Computed values

| compound | symmetry | case | method | remark | surface energy [J/m2] | expt. |
|---|---|---|---|---|---|---|
| VCrP₂ | Imm2, orthorhombic | (010) facet, 9.4 Å film | DFT (PBE) | doubtful | 2.53 | - |
| cubic potassium bromoplatinate | - | (111) facet, 11.5 Å film | DFT (r2SCAN) | - | 0.08 | - |
| ZnHgS₂ | P3m1, trigonal | (11-20) facet, 5.9 Å film | PET-MAD-S 1.6 (machine-learned potential) | - | 0.31 | - |
| Al3InP2Sb2 | Cm | (010) surface, 4.2 Å film | DFT (r2SCAN) | doubtful: it includes the strain energy of another functional's geometry | 0.56 | - |
| W2MoSi6 | C222 | (001) surface, 6.6 Å film | DFT (PBEsol) | - | 2.33 | - |
| metallic silver | - | (111) facet, 11.7 Å film | DFT (PBEsol) | - | 0.96 | Ag (Fm-3m): mean surface energy 1.14 J/m² (crystal-vapor) |
| ZnHgSe₂ | P3m1, trigonal | (11-20) facet, 6.2 Å film | DFT (r2SCAN) | - | 0.23 | - |
| GaInPAs | P3m1, trigonal | (11-20) facet, 6.2 Å film | DFT (PBEsol) | doubtful: it includes the strain energy of another functional's geometry | 0.63 | - |
| zinc monoxide | - | (10-10) facet, 8.4 Å film | PW91 | doubtful: it includes the strain energy of another functional's geometry | 1.06 | - |
| body-centered cubic vanadium metal | - | (110) facet, 8.4 Å film | EAM (force field) | - | 2.12 | V (bcc, Im-3m): mean surface energy 2.5 J/m² |
| CuRbTe | P4/nmm, tetragonal | (100) facet, 9.4 Å film | MACE-MPA-0+D3(BJ) (machine-learned potential) | - | 0.37 | - |
| In4AlP5 | I-4 | (100) surface, 9.3 Å film | DFT (PBE) | - | 0.84 | - |
| rocksalt zirconium(III) nitride | - | (110) facet, 9.6 Å film | DFT (LDA) | - | 3.02 | - |
| Ga₂InN₃ | Cmc2₁, orthorhombic | (100) facet, 9.9 Å film | PET-OMAD-S+D3(BJ) (machine-learned potential) | - | 2.14 | - |
| InGaS3 | R3c | (11-20) surface, 12.7 Å film | DFT (PBEsol) | doubtful | 0.34 | - |
| CoMgO₂ | Pmn2₁, orthorhombic | (100) facet, 8.2 Å film | PET-OMat-S (machine-learned potential) | not the ground state | 1.12 | - |